Q: What does r²SCAN+rVV10 give for H2S on C-type (bixbyite) Y2O3(111) after fluorination to 3.1 bridging F per square nanometre (coverage 0.52 per nm², intact) (remark: at best metastable, as a reacted form is lower in r2SCAN+rVV10)?
A: The shortest bond from adsorbate S to surface Y is 3.02 Å, the shortest hydrogen bond (S-H···F, from the adsorbate's H to the acceptor) is 1.97 Å and the largest change in S-H bond length on adsorption is 0.021 Å.